Computed values

| Compound | Symmetry | Case | experiment | Method | Remark | Result |
|---|---|---|---|---|---|---|
| L12 VPd3 | - | +2.25% uniaxial strain along [111], other dimensions held | - | r2SCAN meta-GGA | not the ground state | magnetization M 0.37 Bohr magnetons per atom |
| InAl2As2Sb | P3m1, No. 156 | - | - | PBEsol+D3 | - | computed smallest direct gap 0.464 eV |
| monoclinic gallium sesquiselenide | - | +4.5% biaxial strain in the (010) plane, other dimensions held | - | r2SCAN meta-GGA | - | average nearest-neighbour interatomic distance 2.405 Å; smallest first-neighbour distance of selenium 2.354 Å; longest Se–X distance (X = first-shell neighbor) 2.532 Å |
| BaN2 (barium diazenide) | C2/c, No. 15 | on the lattice of RaN2 | - | HSEsol | without LO-TO splitting | maximum zone-center phonon frequency (no LO-TO splitting) 1685 cm^-1 |
| Mn2CoZn | P4mm, No. 99 | +0.75% biaxial strain in the (100) plane | - | r2SCAN meta-GGA | - | density of states within about 0.2 eV of the Fermi energy 0.730 states/eV per atom; average v_F 2.728 10⁵ m/s; DOS spin polarization near E_F -48.56 %; highest spin moment of any atom 3.981 Bohr magnetons; strain energy E_s 0.625 meV/atom; mean in-plane stress σ_∥ (positive = tensile) 0.926 GPa |
| Sn2Ge2SSe3 | R3m, No. 160 | +1.5% uniaxial strain along [11-20] | - | r2SCAN meta-GGA | - | lowest optical phonon frequency at Γ (imaginary shown as negative) 37.06 cm^-1 |
| CaV2O6 (calcium metavanadate) | C2/m, No. 12 | -1% uniaxial strain along [001] | - | MACE-MPA-0 (machine-learned potential) | doubtful: it relaxed to a cell whose proportions differ from the given one's by over 8% | volume per atom 16.2 A^3/atom |
| Cd3HgMn2Te6 | P3m1, No. 156 | - | - | PBEsol+SOC | not the ground state | magnetization M 0.83 Bohr magnetons per atom |
| Cd3Zn2S4Se | R3m | -1.5% uniaxial strain along [11-20] | - | r2SCAN meta-GGA | - | volume per atom 23.5 A^3/atom |
| Mg8Ir2MnCu | P422, No. 89 | - | - | LAK | not the ground state; doubtful: it includes the strain energy of another functional's geometry | ΔH_mix relative to Mg4IrCu (I422) and Mg4IrMn (I422) -6.618 meV/atom |
| Cd3Zn2Se3STe | Cm, No. 8 | - | - | HSE06 hybrid DFT | - | smallest first-neighbour distance of cadmium 2.559 Å; longest Cd–X distance (X = first-shell neighbor) 2.808 Å |
| Nb4Ru | R-3m, No. 166 | - | Nb0.8Ru0.2 (alloy, Im-3m): Debye temperature = 330 K | HISS | - | elastic-constant Debye temperature T_D 367.9 K |
| GaAl3PAs3 | Amm2, No. 38 | -3% biaxial strain in the (001) plane | - | r2SCAN meta-GGA | without LO-TO splitting | maximum zone-center phonon frequency (no LO-TO splitting) 426 cm^-1 |
| CaAu2P4 | I4/mmm, No. 139 | - | - | r2SCAN meta-GGA | - | ρ_calc 6.338 g/cc; average nearest-neighbour interatomic distance 2.465 Å; lattice constant a 6.276 Å; unit cell dimension c 7.423 Å; average nearest-neighbor distance at the 4-coordinate Au site 2.428 Å |
| GaAl4AsSb4 | R3m | -3% biaxial strain in the (0001) plane | - | DFT (PBEsol) | - | lowest optical phonon frequency at Γ (imaginary shown as negative) 34.48 cm^-1 |
| Ti2ZnGe3 | Amm2, No. 38 | -2% biaxial strain in the (100) plane | - | HSE06 hybrid DFT | - | density of states within about 0.2 eV of the Fermi energy 0.355 states/eV per atom; strain energy E_s 9.263 meV/atom; mean in-plane stress σ_∥ (positive = tensile) -4.927 GPa |